Sc3PdAl3Si2 [P-62m] | r²SCAN | interband part of Im ε(ω) at a photon energy of 3 eV 15 | interband part of Im ε(ω) at a photon energy of 5 eV 9.2
Sr3Mg3Zn8 [Immm, orthorhombic] | r²SCAN | interband part of Im ε(ω) at a photon energy of 0.5 eV 87 | interband part of Im ε(ω) at a photon energy of 0.75 eV 59 | interband part of Im ε(ω) at a photon energy of 1 eV 47 | interband part of Im ε(ω) at a photon energy of 1.25 eV 45 | interband part of Im ε(ω) at a photon energy of 1.5 eV 29 | interband part of Im ε(ω) at a photon energy of 2 eV 15